AgCu4Al3 [Pmma], Cd substituting for Ag, 1 in 4 / BEEF-vdW / density of states within about 0.4 eV of the Fermi energy 0.237 states/eV per atom
Ni₅V [Cmmm] / HSE06 / density of states within about 0.4 eV of the Fermi energy 0.614 states/eV per atom
PtFe₂Ta [I4̄m2] / PBEsol / density of states within about 0.4 eV of the Fermi energy 0.877 states/eV per atom / spin polarisation in the vicinity of the Fermi level -46.57 % / largest single-site spin moment (m_max) 2.021 Bohr magnetons
In₆AuNiPt₄La₆ [P6̄2m] / PBEsol / density of states within about 0.4 eV of the Fermi energy 0.644 states/eV per atom / Γ-point frequency of the computational cell's topmost phonon branch 193.0 cm-1 / mixing enthalpy with respect to P6̄2m La₃Pt₂NiIn₃ and P6̄2m La₃Pt₂AuIn₃ -1.233 meV per atom
huntite-type Al₃EuB₄O₁₂ / r2SCAN (remark: doubtful: the run may have ended in a false, metastable or unconverged electronic or spin state) / density of states within about 0.4 eV of the Fermi energy 0.234 states/eV per atom / spin polarisation in the vicinity of the Fermi level 78.27 %
W₃NbS₇Te [P3m1], nitrogen dopant on a sulfur site (site 4 of 7), 1 out of 21 / LDA / density of states within about 0.4 eV of the Fermi energy 0.286 states/eV per atom
LaPd5Ag2 [C2/m], Li substituting for Pd (next to 4 Ag, 2 La and 6 Pd), 1 in 20 / PBEsol / density of states within about 0.4 eV of the Fermi energy 0.293 states/eV per atom
GaPdLa [P6̄m2], indium dopant on a gallium site, 1 out of 12 / TM / density of states within about 0.4 eV of the Fermi energy 0.795 states/eV per atom